Computed values

crystal  symmetry  case  theory  remark  result
substitutional Si_Ni at the coincidence boundary between NiAl (110) and N-terminated wz-AlN (000-1)  -  0.93 nm² of interface per solute atom, surface cell ratio 8:11, relative rotation 12.4°, residual AlN strain 3.7% / -2.7%  RPBE  not checked against measurements; an idealized interface, with no sites tried inside the AlN  segregation energy at the most stable site, relative to a substitutional site in bulk NiAl (negative = favorable segregation) -2.20 eV
Co(CO)4⁻ formation through loss of neutral CF3 in DEA to gaseous Co(CF3)(CO)4  -  -  ωB97M-V//ωB97X-D3(BJ)  not checked against measurements; far from the other functionals; the double hybrid and the other functionals disagree  0 K thermochemical threshold energy -0.08 eV
MgZnO2 (Pmc21) with Si on 12.5% of the Mg sites (2.6×10²¹ cm⁻³)  -  ordered alloy, periodic array of neutral dopants, at the undoped r2SCAN lattice, no spin-orbit coupling  TASK on r2SCAN geometries  the same calculation in HSE06 missed its lab check  electron optical mass 0.864 m_e; unscreened Drude plasma energy 2.91 eV
C  No. 227  substitutional Mg atom paired with a substitutional B atom, charge +1, spin 1, about C3v symmetry, nucleus: C with 4 C at 1.50 to 1.56 Å, 1.5 Å from the atom with the most spin, mean of 6 alike  DD-PBE0 on HSE06 geometries  -  carbon-13 contact hyperfine coupling -5.30 MHz; ¹³C anisotropic hyperfine parameter b (A∥ = a + 2b) 1.49 MHz; atomic spin population (Voronoi partitioning) 0.013 electrons
initially bare Mo(211), after adsorbing 12.4 N per nm²  -  reaction N(g) → N(surface), 0.97 nm² cell  r2SCAN+rVV10  this method missed its lab check; a rebuilt layer, which a real surface needn't reach; r2SCAN+rVV10's magnetism here may be an artefact  cumulative average reaction energy up to this coverage, starting from zero -6.39 eV
hydroxylated β-Ga2O3(010) surface with 5.8 terminal and 5.8 bridging OH groups per nm²  -  surface Ga atom (bonded to 5 O, and to N of the adsorbate; 1.7 Å below the adsorbate-free surface's top heavy atom) beside the adsorbed product of the step O-H* + Ti(NMe2)4 → O-Ti(NMe2)3* + HNMe2, areal coverage of 0.73 per square nanometer  r2SCAN ΔSCF on r2SCAN+rVV10 geometries  its lab check passed, but had no case like this; the product may have lower forms  gallium 2p3/2 core-electron binding energy shift (ΔCEBE) from the same level in the substrate -0.38 eV; initial-state Ga 2p3/2 chemical shift referenced to the substrate signal -0.28 eV; Ga 2p3/2 final-state shift vs. the substrate line -0.10 eV
clean (111) surface of rhodium  -  band of the up-and-down vibration of H bonded to three Rh (one mode per cell) at the reacting site before the step F* + H* → HF (earlier: HF dissociates at a bond to H), 1.0 nm² supercell  rev-vdW-DF2  not checked against measurements  infrared band strength per cell for out-of-plane polarisation 0.1 km/mol
splitting of surface-bound RhF6 into surface-bound RhF5 and F on the Al/Rh-terminated (110) face of RhAl already carrying 4.0 C2H5 adsorbates per square nanometer  -  1.01 nm² surface supercell  rev-vdW-DF2  this method missed its lab check on clean surfaces' barriers; the layer rearranges into a higher form than its reference, and a lower one may exist; an adsorbed state may be short-lived; it may split as it lands  intrinsic activation energy of the surface step, from the adsorbed reactant 0.00 eV
amorphous In-Ga mixed oxide with a molar In-to-Ga ratio of 3:1  -  O atom (bonded to 4 In; 3.43 Å from the defect) at two interstitial H from a split H2 (charge 0; as one H on metal and a hydroxyl; the metals nearest to either H are In at 1.9 Å, In at 2.4 Å, Ga at 2.4 Å, In at 2.5 Å and In at 2.9 Å)  HSE06 on r2SCAN geometries  such values missed their lab check; a learned potential made the glass  C_Q (e²qQ/h) of ¹⁷O -3.22 MHz
luzonite Ga0.75Al0.25As  -  Pd dopant on an Al site, atomically ordered alloy  HSE06  -  highest stable charge q 1 e; minimum stable charge state -2 e
tin interstitial in amorphous HfO2  -  charge state +2, EF at midgap, averaged over the lowest-energy site of each cell  r2SCAN  not checked against measurements; a learned potential made the glass; the glass settled further in some cells  solution energy relative to bulk Sn 0.70 eV; solution energy relative to a free Sn atom -2.43 eV
thermal ALD of NiSi2 on Si-terminated NiSi2(111) using Ni(EtCp)2 and SiH2Cl2 dosed in that order  -  doses: 10 Pa for 2 s then 100 Pa for 10 s, with 5 s purges  a mean-field microkinetic model on r2SCAN+rVV10//rev-vdW-DF2 (worse than guessing on published processes)  this model missed its lab check; growth from the precursor alone may be false; the model has no sink for the precursor's carbon, so any that stays limits growth; saturation is unsure, as dense layers rebuild the surface; no growth of NiSi2; that may be false, as this functional puts deposition too far uphill; not yet steady  net growth per cycle of nickel at a deposition temperature of 200 °C 0.0097 atoms/nm²; net growth per cycle of silicon at a deposition temperature of 200 °C 0.00 atoms/nm²
AsGa  -  Cu dopant on a Ga site paired with a B dopant on a Ga site, charge 0, atom: As with 1 B at 2.13 Å, 1 Cu at 2.40 Å and 2 Ga at 2.48 to 2.52 Å, 2.1 Å from the defect  r2SCAN ΔSCF  such values missed their lab check; the ground state's spin is unsure; one k-point can split like atoms by about 0.3 eV  initial-state contribution to the As 3d core-level shift relative to the perfect crystal 0.03 eV
the aqueous cleavage of the Si-C bond of Si(OH)3-C6H5 (a cluster model of a low-k film, as made or after a plasma) by acid hydrolysis with H3O⁺  -  3 further explicit waters, etchant at 1 mol/L, direct path with no adduct  B3LYP-D4/C-PCM  this method missed its lab check; probably too high, as the hydronium must stay beside the bond  free-energy increase ΔG at 25 °C between the two states identified by ωB97M-V as setting the barrier 115.0 kJ mol⁻¹
a-La2Si2O7  -  reaction Si-O + CH3OH → Si-OCH3 + H-O of one molecule with one Si-O bond, at one 1.62 Å bond picked for a low transition state, with the attacked Si bonded to 4 O, and the leaving O to 1 Si and 2 La at angles of 85° and 125° to the bond, with the molecule beside it, before it reacts  r2SCAN+rVV10  a learned potential made the glass; other bonds change too  net charge on the attacked Si by Bader partitioning 3.20 e; net Bader charge on the departing O -1.56 e; Bader effective charge of the O atom originating from the molecule -1.25 e; net atomic charge of the transferred H from Bader analysis 0.66 e
interfacial diffusion of Au at the Rh(111)/α-quartz SiO2(0001) coincidence interface with O termination  -  coincidence-site match of 13:4 surface cells, θ = 13.9°, SiO2 strain -1.5%, -1.5%  r2SCAN  this method missed its lab check; an idealized interface  E_segr vs the solute in its ground-state site in bulk Rh (<0 = bound) -0.87 eV
Al3Ni2  No. 164  Co dopant on an Al site, lowest-energy inequivalent site  r2SCAN  not checked against measurements  solution energy of Co relative to bulk Co and bulk Al 1.77 eV
gaseous Rh(hfac)(C2H4)  -  name: (ethylene)(hexafluoroacetylacetonato)rhodium  binary-encounter-Bethe (BEB) theory on G0W0 levels//ωB97X-D3(BJ)  not checked against measurements  10 eV total electron ionisation (EI) cross-section 0.557 Å²; 12 eV total electron ionisation (EI) cross-section 1.70 Å²; 15 eV total electron ionisation (EI) cross-section 3.82 Å²; 20 eV total electron ionisation (EI) cross-section 8.79 Å²; 30 eV total electron ionisation (EI) cross-section 17.8 Å²; 50 eV total electron ionisation (EI) cross-section 26.7 Å²
HfO4Si  No. 141  Sb dopant on a Hf site, total magnetization (μB): 1 for q = -4, 0 for q = -5  HSE06  one charge is never the lowest (negative U); it has rearranged away from the named sites; an unsure charge correction; such energies were too low in their lab check  vertical photoionisation energy for electron release from charge state -5 2.05 eV; Eem^vert (h⁺ capture, initial q = -5) 5.19 eV
the reaction Hf(NH2)Br2* → Hf(HBr)(NH)Br* on Hf/N-terminated HfN(100)  -  -  r2SCAN+rVV10//rev-vdW-DF2  this method puts whole depositions too far uphill  ΔE of reaction with adsorbates at infinite separation 2.43 eV
TiN  Fm-3m  kink in the step along [010] on the (100) surface, unreconstructed, from the vicinal (13 -1 3) surface with kinks 6.3 Å apart and terraces 9.1 Å wide, the sort of kink that has 0.5 fewer N atoms than the crystal and its terraces would have, for the N atom with 4 neighbours within 2.53 Å  PBEsol  -  outward displacement from the bulk position normal to the vicinal surface 0.02 Å; average relative bond-length change Δd/d_bulk -2.9 %
Ru(0001), with a quarter layer of O in hcp hollows (2×2)  -  band of the C-H stretch of CH3 bonded to C (the lower in wavenumber of 2 such; one mode per cell) at the reacting site after the step ZnEt2 → ZnEt* + Et*, 1.0 nm² cell  PBEsol  not checked against measurements; the product may have lower forms  infrared band strength per cell for out-of-plane polarisation 5.8 km/mol
B3-type ZnO with cation-site occupancies of 8.33% Li and 8.33% B  -  relaxed lattice parameters and positions (zero stress), one Zn40Li4B4O48 SQS, no configurational averaging  PBEsol  not checked against measurements  energy relative to the wurtzite phase -18.1 meV per formula unit
interstitial O atom in the vicinity of the a-Al2O3/a-InGa3Zn2O8 interface  -  0.2 Å deep in the amorphous InGa3Zn2O8 measured from interface #1, number of bonds: 1 to O for charge +2 e, 2 to Ga and 2 to Zn for charge -2 e  HSE06  one site in one model; the defect moves or rebonds away from this site  M_tot (spin) for charge state 0 0.00 μB; distance from the O atom to its nearest bonded neighbor, Al, in the 0 charge state 1.753 Å; IAO charge of the O atom, charge state 0 -0.96 e